Computed values

r2SCAN predicts that Ag2NbV2S6 (P-1) has a number of 4d electrons per silver atom in filled states of 9.8, a centroid of the occupied Ag 4d PDOS (E_VBM = 0) of -4.24 eV, a number of 4d electrons per niobium atom in filled states of 3.8, a number of 3d electrons per vanadium atom in filled states of 3.7, a centroid of the occupied V 3d PDOS (E_VBM = 0) of -2.16 eV and a number of 3p electrons per sulfur atom in filled states of 4.7.
r2SCAN+rVV10 predicts that Tl2HgPaI6 (R3) has a number of 6s electrons per thallium atom in filled states of 2.0, a centroid of the occupied Tl 6s PDOS (E_VBM = 0) of -4.98 eV, a number of 6p electrons per thallium atom in filled states of 1.0, a number of 5d electrons per mercury atom in filled states of 10, a centroid of the occupied Hg 5d PDOS (E_VBM = 0) of -5.40 eV and a number of 6d electrons per protactinium atom in filled states of 2.4.